Computed values

SnAs2Te4 (I-4m2), on the lattice of SnSb2Te4 / DFT (r2SCAN) / average nearest-neighbour interatomic distance: 2.965 Å / average of the 6 shortest interatomic distances from the As site: 3.048 Å
W2Se3Te (P3m1), +1% biaxial strain in the (0001) plane, other dimensions held / rev-vdW-DF2 / average nearest-neighbour interatomic distance: 2.588 Å / shortest bond length from Te to its first coordination sphere: 2.724 Å / first-shell Te bond distance (max.): 2.724 Å
Pu2C3-type Y2C3, +2.25% biaxial strain in the (001) plane, other dimensions held / DFT (r2SCAN) / average nearest-neighbour interatomic distance: 1.801 Å / shortest bond length from C to its first coordination sphere: 1.328 Å / first-shell C bond distance (max.): 1.337 Å
SnS (P63mc), on the lattice of PbS / rev-vdW-DF2 / average nearest-neighbour interatomic distance: 2.764 Å / average of the 6 shortest interatomic distances from the Sn site: 3.027 Å
MgZnO2 (R3m), +2% biaxial strain in the (10-10) plane, other dimensions held / DFT (PBE) / average nearest-neighbour interatomic distance: 2.016 Å / shortest bond length from Mg to its first coordination sphere: 2.006 Å / first-shell Mg bond distance (max.): 2.025 Å
La5Si3 (I4/mcm), +1.2% shear strain between [100] and [001] / DFT (PBEsol) / average nearest-neighbour interatomic distance: 2.972 Å / shortest bond length from La to its first coordination sphere: 3.075 Å / first-shell La bond distance (max.): 3.553 Å
Hg4Cr2As3I3 (Pm), +1.5% biaxial strain in the (100) plane, other dimensions held / DFT (PBEsol) / average nearest-neighbour interatomic distance: 2.585 Å / shortest bond length from Hg to its first coordination sphere: 2.518 Å / first-shell Hg bond distance (max.): 3.370 Å
2H-WSe2 (P63/mmc), +2% biaxial strain in the (0001) plane, other dimensions held / PBE+D3(BJ) / average nearest-neighbour interatomic distance: 2.547 Å / shortest bond length from Se to its first coordination sphere: 2.547 Å / first-shell Se bond distance (max.): 2.547 Å
Ba2TiSnO6 (P4/mmm), +1% biaxial strain in the (001) plane, other dimensions held / DFT (PBEsol) / average nearest-neighbour interatomic distance: 2.179 Å / shortest bond length from Ti to its first coordination sphere: 1.946 Å / first-shell Ti bond distance (max.): 2.054 Å
ZrV2 (Fd-3m), on the lattice of ZrMn2 / DFT (PBEsol) / average nearest-neighbour interatomic distance: 2.590 Å / average of the 6 shortest interatomic distances from the V site: 2.449 Å
NiFePBr, sheet, +1.6% uniaxial strain in its plane, at right angles to a shortest lattice vector, other dimensions held / DFT (PBEsol) / average nearest-neighbour interatomic distance: 2.199 Å / z_max − z_min of the atomic positions: 2.738 Å / shortest bond length from Fe to its first coordination sphere: 2.147 Å / first-shell Fe bond distance (max.): 2.576 Å
LiInW2O8 (C2/c), +3% shear strain between [100] and [010] / DFT (PBEsol) / average nearest-neighbour interatomic distance: 1.886 Å / shortest bond length from W to its first coordination sphere: 1.791 Å / first-shell W bond distance (max.): 2.203 Å
Sc4In3N7 (C2/m), +2% uniaxial strain along [010], other dimensions held / DFT (PBE) / average nearest-neighbour interatomic distance: 2.252 Å / shortest bond length from N to its first coordination sphere: 2.206 Å / first-shell N bond distance (max.): 2.363 Å
Ba2TiNbO6 (P4/mmm), +2% biaxial strain in the (001) plane, other dimensions held / DFT (PBE) / average nearest-neighbour interatomic distance: 2.215 Å / shortest bond length from Nb to its first coordination sphere: 2.031 Å / first-shell Nb bond distance (max.): 2.079 Å
InGa5Sc2N8 (P-42m), +2% uniaxial strain along [001], other dimensions held / DFT (PBEsol) / average nearest-neighbour interatomic distance: 2.003 Å / shortest bond length from Ga to its first coordination sphere: 1.976 Å / first-shell Ga bond distance (max.): 1.982 Å
Na2AgCuO4 (Amm2), +1.5% biaxial strain in the (100) plane, other dimensions held / DFT (PBE) / average nearest-neighbour interatomic distance: 2.022 Å / shortest bond length from Na to its first coordination sphere: 2.387 Å / first-shell Na bond distance (max.): 2.642 Å
Y2Sc3N5 (C2/m), +3.6% shear strain between [001] and [010] / DFT (PBE) / average nearest-neighbour interatomic distance: 2.253 Å / shortest bond length from Y to its first coordination sphere: 2.314 Å / first-shell Y bond distance (max.): 2.450 Å
ReW2S3Se3, sheet / DFT (PBEsol) / average nearest-neighbour interatomic distance: 2.431 Å / z_max − z_min of the atomic positions: 3.286 Å / unit-cell parameter a: 5.494 Å / average of the 6 shortest interatomic distances from the Re site: 2.450 Å
Pb2ZrTiO6 (P4/mmm), on the lattice of Ba2ZrTiO6 / DFT (PBE) / average nearest-neighbour interatomic distance: 2.186 Å / average of the 12 shortest interatomic distances from the Pb site: 2.925 Å
KLaTi2O6 (I-42m), +2% uniaxial strain along [001], other dimensions held / DFT (PBEsol) / average nearest-neighbour interatomic distance: 2.093 Å / shortest bond length from O to its first coordination sphere: 1.959 Å / first-shell O bond distance (max.): 2.002 Å
FeGaO2Cl2, sheet / DFT (PBEsol) (remark: not the ground state) / average nearest-neighbour interatomic distance: 2.072 Å / z_max − z_min of the atomic positions: 5.196 Å / unit-cell parameter a: 3.249 Å / cell parameter along the b axis: 3.745 Å / average of the 4 shortest interatomic distances from the Ga site: 2.013 Å
Ga3Al3AsP5 (P1), +4.5% shear strain between [100] and [001] / DFT (PBE) / average nearest-neighbour interatomic distance: 2.375 Å / shortest bond length from P to its first coordination sphere: 2.359 Å / first-shell P bond distance (max.): 2.428 Å
PbSiSe2Te, sheet / rVV10 / average nearest-neighbour interatomic distance: 2.720 Å / z_max − z_min of the atomic positions: 8.141 Å / unit-cell parameter a: 3.824 Å / average of the 6 shortest interatomic distances from the Si site: 2.682 Å
AuAgHg2 (Fm-3m), on the lattice of AuAgGa2 / DFT (PBE) / average nearest-neighbour interatomic distance: 2.866 Å / average of the 8 shortest interatomic distances from the Hg site: 2.866 Å
EuScMn4P4 (P2/m), +2.4% uniaxial strain along [010], other dimensions held / DFT (PBEsol) / average nearest-neighbour interatomic distance: 2.342 Å / shortest bond length from P to its first coordination sphere: 2.227 Å / first-shell P bond distance (max.): 2.313 Å
rhombohedral KNbO3, +2% uniaxial strain along [11-20], other dimensions held / DFT (PBEsol) / average nearest-neighbour interatomic distance: 2.064 Å / shortest bond length from Nb to its first coordination sphere: 1.890 Å / first-shell Nb bond distance (max.): 2.162 Å
WO3 (Im-3), +5.4% shear strain between [001] and [110] / DFT (PBE) / average nearest-neighbour interatomic distance: 1.917 Å / shortest bond length from O to its first coordination sphere: 1.917 Å / first-shell O bond distance (max.): 1.919 Å
InAl3As4 (Amm2), on the lattice of GaAl3As4 / DFT (PBEsol) / average nearest-neighbour interatomic distance: 2.434 Å / average of the 4 shortest interatomic distances from the In site: 2.550 Å
Sn2SiGeO8 (Pmmm), +1% uniaxial strain along [100], other dimensions held / DFT (r2SCAN) / average nearest-neighbour interatomic distance: 1.908 Å / shortest bond length from Sn to its first coordination sphere: 1.972 Å / first-shell Sn bond distance (max.): 2.064 Å
Cd3SnS4 (Cmmm), on the lattice of Cd3ZnS4 / DFT (PBEsol) / average nearest-neighbour interatomic distance: 2.635 Å / average of the 2 shortest interatomic distances from the Sn site: 2.708 Å
GeSi2O6 (C2), -2.4% uniaxial strain along [001], other dimensions held / DFT (PBE) / average nearest-neighbour interatomic distance: 1.643 Å
TaMoSe2Te2 (P3m1), +2.4% biaxial strain in the (0001) plane, other dimensions held / rev-vdW-DF2 / average nearest-neighbour interatomic distance: 2.661 Å / shortest bond length from Mo to its first coordination sphere: 2.592 Å / first-shell Mo bond distance (max.): 2.751 Å